DFT results

DFT-r2SCAN gives beta-ZnP2(001) (terminated by P over P and ZnP, from the bulk band edges) an ionization potential (IP) of 5.24 eV.
r2SCAN with HSE06 band edges predicts that the point defect V_B in orthorhombic BiB3O6 (4a (0.0, 0.82, 0.08)) (remark: further charges may be stable) has a transition level ε(−/3−) measured from the VBM of 1.60 eV and a transition level ε(−/3−) measured down from the CBM of 3.77 eV.
DFT-r2SCAN gives the random-alloy phase of Zr0.5Y0.5B12 (No. 225) a mixing enthalpy ΔH_mix of -1.3 meV/atom, a ΔH_mix/[x(1 − x)] of -0.068 eV per shared site, a density ρ of 3.54 g/cm³ and a volume in excess of the Vegard's law prediction of 0.0 %.
r2SCAN with HSE06 band edges predicts that S vacancy in Zn4SeS3 (R3m) (site 3a at 0 0 0.56, in the growth that favours it most) (remark: further charges may be stable) has a formation energy (charge +2, Fermi level at VBM) of -0.28 eV, a formation energy (charge +1, Fermi level at VBM) of 1.36 eV, a formation energy (charge 0, Fermi level at VBM) of 2.14 eV, a formation energy (charge -1, Fermi level at VBM) of 4.52 eV and a formation energy (charge -2, Fermi level at VBM) of 6.81 eV.
DFT-HSE06 predicts that a nearest-neighbor Hf_In–V_In pair in c-In2O3 has a net spin magnetic moment m_s at defect charge -2 of 0 μB.
DFT-HSE06 predicts that α-CaH2(101) (terminated by CaH over H, from the bulk band edges) has a CBM depth below vacuum of 0.76 eV.
r2SCAN with HSE06 band edges predicts that a Dy substitutional on Ge in chalcopyrite BeGeN2 (remark: further charges may be stable) has a ZPL of the conduction-band-to-defect transition (initial charge state 0) of 3.33 eV, a d_FC (electron capture, initial charge state 0) of 0.61 eV, an average vibrational quantum for electron capture by a centre of charge 0 of 77 meV, a lower bound on the electron–phonon coupling strength (Huang–Rhys S) for electron capture at defect charge 0 of 8.0, a classical CC-diagram barrier to nonradiative electron trapping by a defect of charge 0 of 3.01 eV and a photoluminescence peak energy for radiative recombination of a conduction-band electron with the defect in charge state 0 of 2.72 eV.
r2SCAN+rVV10 with HSE06 band edges predicts that O vacancy in SnO (Pmn21) (in the growth that favours it most) (remark: further charges may be stable) has an energy of defect formation with the Fermi level at the gap centre of 1.17 eV.
r2SCAN+rVV10 gives TlBr3Cl (No. 1) an E_hull of 75 meV/atom, a cohesive energy of the solid of 2.11 eV atom⁻¹, a density ρ of 4.65 g/cm³ and a ΔE_f with SOC of -0.473 eV atom⁻¹.
DFT-HSE06 gives the point defect N_S in KHfS2F (No. 11) (atomic position 2e: 0.68, 0.25, 0.97) a transition level ε(+/−) measured from the VBM of 0.73 eV and a transition level ε(+/−) measured down from the CBM of 2.02 eV.
DFT-r2SCAN gives LaPd4Pt2(110) (No. 139) (terminated by Pd over 2 Pt and, on the other side, terminated by LaPd2 over Pd) an average surface energy of 1.44 J/m² and a directionally averaged mean tensile surface stress f of 2.2 N/m.
DFT-r2SCAN predicts that ordered ScMg0.5Zn1.5(10-12) (No. 164) (terminated by Sc2MgZn3 over Sc2MgZn3) has a tensile surface stress τ averaged over in-plane directions of 1.0 N/m.